DFT results

* InGa3Sb3As (space group R3m), -3% uniaxial strain along [11-20]: vdW-DF2 energy relative to the unstrained cell 5.365 meV/atom, uniaxial stress, positive in tension -1.757 GPa
* C<sub>18</sub>H<sub>8</sub>N<sub>4</sub>O<sub>2</sub> (space group C2/m, No. 12), under uniaxial strain of -2% in the [100] direction: r²SCAN+D3(BJ)-ATM energy relative to the unstrained cell 0.122 meV/atom, uniaxial stress, positive in tension -0.199 GPa
* B2 WMo, +1% isotropic strain within the (001) plane: SevenNet-0 (machine-learned potential) energy relative to the unstrained cell 2.417 meV/atom, mean in-plane stress, positive in tension 2.430 GPa
* AlPO4 (space group P6422), +2% biaxial strain in the (0001) plane, other dimensions held: PBEsol energy relative to the unstrained cell 7.844 meV/atom, mean in-plane stress, positive in tension 4.658 GPa
* EuAg<sub>2</sub>Si<sub>2</sub> (space group I4/mmm, No. 139), +0.8% isotropic strain within the (110) plane: PET-OMat-S (machine-learned potential) energy relative to the unstrained cell 1.153 meV/atom, mean in-plane stress, positive in tension 1.142 GPa
* Y<sub>5</sub>ScGa<sub>2</sub>O<sub>2</sub> (space group Amm2, No. 38), +1.5% [010]/[100] shear strain: PET-OMAD-S (machine-learned potential) energy relative to the unstrained cell 0.711 meV/atom, shear stress 0.767 GPa
* InGa3PSb3 (space group Amm2), +3% biaxial strain in the (100) plane: r²SCAN energy relative to the unstrained cell 17.85 meV/atom, mean in-plane stress, positive in tension 3.276 GPa
* GaAl<sub>3</sub>P<sub>4</sub> (space group Pmm2, No. 25), +0.75% isotropic strain within the (100) plane: GFN1-xTB (tight binding) energy relative to the unstrained cell 0.910 meV/atom, mean in-plane stress, positive in tension 0.943 GPa
* Sc<sub>2</sub>GaAlN<sub>4</sub> (space group I-4, No. 82), under uniaxial strain of +1.5% in the [110] direction: PBEsol energy relative to the unstrained cell 1.010 meV/atom, uniaxial stress, positive in tension 1.700 GPa
* Cd<sub>2</sub>SnSe<sub>3</sub>S (space group Cm, No. 8), under uniaxial strain of +3.6% in the [001] direction: PET-MAD-S 1.6 (machine-learned potential) energy relative to the unstrained cell 4.498 meV/atom, uniaxial stress, positive in tension 1.424 GPa
* SnSi7C3Ge5 (space group R3m), +1.5% shear strain between [1-100] and [11-20]: PET-OMat-S (machine-learned potential) energy relative to the unstrained cell 0.605 meV/atom, shear stress 0.727 GPa
* BaMn<sub>2</sub>As<sub>2</sub> (space group I4/mmm, No. 139), -1% isotropic strain within the (100) plane: MACE-MPA-0 (machine-learned potential) energy relative to the unstrained cell 1.713 meV/atom, mean in-plane stress, positive in tension -1.367 GPa